Calculated properties

compound	method	remark	result
Si (100) covered by BeAl<sub>2</sub>O<sub>4</sub> (101)	r2SCAN+rVV10	-	W<sub>sep</sub> 1.56 J/m²; minimum atom–atom distance between film and substrate 1.69 Å; interface dipole -1.48 eV
Cr (110) deposited on ZnO (10−10)	r2SCAN+rVV10	this method failed a lab check: a work of adhesion's change between two substrates	W<sub>sep</sub> 2.29 J/m²; work of adhesion W<sub>ad</sub> (at most 2γ_metal) 2.29 J/m²; Young–Dupré contact angle 106 °
hexagonal Co (0001) covered by TaNi<sub>2</sub> (001)	r2SCAN+rVV10	-	W<sub>sep</sub> 4.17 J/m²; minimum atom–atom distance between film and substrate 2.30 Å; work function of TaNi<sub>2</sub> minus that of Co 0.122 eV
Hf<sub>2</sub>Ge (112) covered by Pt (111)	r2SCAN+rVV10	-	W<sub>sep</sub> 5.74 J/m²; minimum atom–atom distance between film and substrate 2.51 Å; work function of Pt minus that of Hf<sub>2</sub>Ge 2.50 eV
Im-3m Nb(110) on R-3m NaInSe2(10-14)	r2SCAN+rVV10	this method failed a lab check: work of separation	W<sub>sep</sub> 2.09 J/m²
Fe<sub>3</sub>Al (110) covered by Co<sub>2</sub>MnGa (110)	r2SCAN+rVV10	-	W<sub>sep</sub> 4.76 J/m²; minimum atom–atom distance between film and substrate 2.41 Å; work function of Co<sub>2</sub>MnGa minus that of Fe<sub>3</sub>Al -0.0856 eV
BiOCl (001) covered by CdTe (110)	r2SCAN+rVV10	-	W<sub>sep</sub> 0.192 J/m²; minimum atom–atom distance between film and substrate 3.60 Å; interface dipole -0.0431 eV
SnO<sub>2</sub> (110) covered by Ca<sub>3</sub>AsN (100)	r2SCAN+rVV10	-	W<sub>sep</sub> 1.58 J/m²; minimum atom–atom distance between film and substrate 2.26 Å; interface dipole -3.63 eV